## SiH(NMe2)3 adsorbed on fluorinated monoclinic HfO2(001), with 7.6 bridging F per nm², molecular adsorption, coverage 0.95 nm⁻²
r2SCAN+rVV10 results
remark: partly dissociated, with a bond stretched by over 18%; one of several forms of this termination; the surface is metastable, as it has a lower form
shortest adsorbate–surface N–Hf distance: 2.23 Å
shortest adsorbate–surface Si–O distance: 1.70 Å
largest-magnitude change in Si-N bond length on adsorption (signed): 0.368 Å
largest-magnitude change in C-N bond length on adsorption (signed): 0.038 Å
largest-magnitude change in Si-H bond length on adsorption (signed): -0.020 Å